VPtS2Se2 (space group Pm), on the lattice of TaPtS2Se2; rev-vdW-DF2; mean distance to the nearest neighbour 2.407 Å; mean distance from the V site to its 6 nearest neighbours 2.460 Å
BaZnCd6 intermetallic (space group P4/mmm, No. 123), ε_biax = +2% in the (110) plane; LDA; density of states within about 0.2 eV of the Fermi level 0.482 states/eV per atom; energy relative to the unstrained cell 4.574 meV/atom; mean in-plane stress, positive in tension 1.575 GPa